Compound & Symmetry & Theory & Result \\
\hline
NiZn2Al & P4mm & r2SCAN & magnetization M 0.00 Bohr magnetons per atom \\
SrFeAsO & Cmc21 & r2SCAN & calculated density 4.74 g cm⁻³; formation energy with respect to competing phases 71 meV atom⁻¹; E_coh per atom 4.52 eV per atom \\
Ti6Ge5 & Ibam & r2SCAN & calculated density 6.19 g cm⁻³; formation energy with respect to competing phases 15 meV atom⁻¹; E_coh per atom 5.03 eV per atom; total DOS at the Fermi energy 0.85 per eV per atom \\
Zr3Be3Si2B & P-62m & r2SCAN & magnetization M 0.00 Bohr magnetons per atom \\